First-principles data

- methyl-terminated amorphous SiO$_2$ with residual OH (2.8 Si-CH$_3$ and 1.4 OH per nm²), a model of SiOCH, 1,3-diisopropylimidazol-2-ylidene adsorbed, surface cell area 1.45 nm²: HSE06-D3(BJ)//r2SCAN+rVV10 (remark: not checked against measurements; one patch of a glass that a learned potential made; the slab may have a lower form) energy change on adsorption of the intact molecule (negative if bound) -1.01 eV
- amorphous Al$_2$O$_3$ with 7.2×10¹⁴ OH/cm², tricarbonyl(trimethylenemethane)ruthenium adsorbed on a full inhibitor layer of ethanol (bound by EtOH + OH* → C2H5O* + H2O; 5.4 per nm²), surface cell area 1.11 nm²: rev-vdW-DF2//r2SCAN+rVV10 (remark: not checked against measurements; one patch of a glass that a learned potential made; the slab has a lower form) energy change on adsorption of the intact molecule (negative if bound) -0.47 eV
- amorphous Si$_3$N$_4$ with 4.3 NH$_2$ and 4.3 NH per 100 Å² of surface, tris(acetylacetonato)ruthenium adsorbed on a full inhibitor layer of acetic acid (bound by AcOH + NH2* → C2H3O2* + NH3; 4.3 per nm²), less one molecule per cell,, surface cell area 1.16 nm²: HSE06-D3(BJ)//r2SCAN+rVV10 (remark: not checked against measurements; one patch of a glass that a learned potential made; the slab has a lower form) energy change on adsorption of the intact molecule (negative if bound) -1.22 eV
- bare amorphous HfO$_2$ surface, tetrakis(dimethylamido)hafnium adsorbed, surface cell area 1.19 nm²: ωB97M-V//r2SCAN+rVV10 (remark: not checked against measurements; one patch of a glass that a learned potential made; the adsorbed molecule has a nearly broken bond) energy change on adsorption of the intact molecule (negative if bound) -4.16 eV